First-principles data

tetragonal Al1 Ti7 in No. 123; HSE (remark: doubtful: the average over energy may be far from the value at the Fermi level itself, and can even change the other way); N(E) within ~0.2 eV of EF: 0.750 states/eV per atom
monoclinic Ga3 S1 Se1 in No. 10; HSE; N(E) within ~0.2 eV of EF: 0.179 states/eV per atom
tetragonal Fe1 Pt2 Zn1 in No. 123; SOGGA; N(E) within ~0.2 eV of EF: 0.466 states/eV per atom; mean Fermi speed: 5.816 10⁵ m/s; spin polarisation in the vicinity of the Fermi level: -36.39 %; maximum site-projected spin moment: 2.947 μB
tetragonal Al1 Ga1 Pt5 in No. 123; LDA (VWN); N(E) within ~0.2 eV of EF: 0.743 states/eV per atom
Ta2W2Cu in I4/mmm; vdW-DF2; N(E) within ~0.2 eV of EF: 0.684 states/eV per atom
orthorhombic Ta1 V2 W3 in No. 38; r2SCAN+SOC; N(E) within ~0.2 eV of EF: 0.819 states/eV per atom
trigonal C1 Ge1 Si1 Sn1 in No. 156; LDA; N(E) within ~0.2 eV of EF: 0.058 states/eV per atom
tetragonal ordered In₀.₅Al₀.₅Si in No. 123; WC; N(E) within ~0.2 eV of EF: 0.447 states/eV per atom; mean Fermi speed: 9.585 10⁵ m/s
trigonal C1 P1 Sb2 Ta4 in No. 164; OFR2; N(E) within ~0.2 eV of EF: 0.479 states/eV per atom
orthorhombic Al4 Au1 Pd2 in No. 65; GGA-PBEsol; N(E) within ~0.2 eV of EF: 0.277 states/eV per atom
trigonal Ag1 Cu1 In2 Ni2 in No. 156, -3% biaxial strain in the (11-20) plane, other dimensions held; HSEsol; N(E) within ~0.2 eV of EF: 0.310 states/eV per atom; strain energy: 27.27 meV per atom; avg. in-plane stress (+ = tension): -10.84 GPa
tetragonal Se2 Ti3 in No. 139; r2SCAN+rVV10; N(E) within ~0.2 eV of EF: 0.420 states/eV per atom